Calculated properties

According to r²SCAN, orthorhombic Na₂BeSe₂ (No. 72) has a frequency of the highest phonon mode of 513 cm⁻¹, a mean vibrational frequency of 194 cm⁻¹, a Debye temperature from the first moment of the phonon density of states of 373 K, a largest frequency gap in the phonon band structure of 151 cm⁻¹, a ZPE of 36.1 meV atom⁻¹ and a specific heat at constant volume at 298 K of 0.533 J/(g K).